Computed values

Task: estimate the r2SCAN+D3(BJ)-ATM result for the Ca₃SeC₃ (112̄0) surface in #187 (thickness t = 4.0 Å).
Answer: electron affinity 1.8 eV

Q: What does HISS give for the YNiGe₃ (100) surface in #65 (thickness t = 8.1 Å)?
A: The density of states within about 0.2 eV of the Fermi level is 0.344 states/eV per atom.

Q: What does DFT-PBEsol give for Ti₈CN₄ in #166?
A: The density of states within about 0.4 eV of the Fermi level is 0.532 states/eV per atom.

Q: What does DFT-HSE06 give for the (11-20) surface of RuTlF6 in R-3m (3.9 Å film)?
A: The calculated band gap is 3.4 eV.

Task: estimate the rev-vdW-DF2 result for the Au₂CuSn₄ (001) surface in #12 (thickness t = 5.9 Å).
Answer: density of states within about 0.2 eV of the Fermi level 0.387 states/eV per atom

Q: What does DFT-HSE06 give for Sn at the Al position (SnAl) (site 1 of 3) in MgLa₂Zn₃Al₄ in #21 (1 in every 12 substituted)?
A: The density of states within about 0.4 eV of the Fermi level is 0.265 states/eV per atom.

Task: estimate the DFT-HSE06 result for F at the N position (FN) (next to 6 Mo) in NbMo₂CrN₄ in #156 (1 in every 16 substituted) (remark: doubtful: the cells may differ in a second way, such as a distortion that only some of them made, so their differences needn't come from the stated change).
Answer: substitution energy 1.1 eV

Task: estimate the DFT-PBEsol result for the V₄InC₂As (112̄0) surface in #187 (thickness t = 4.5 Å).
Answer: calculated band gap 0.0 eV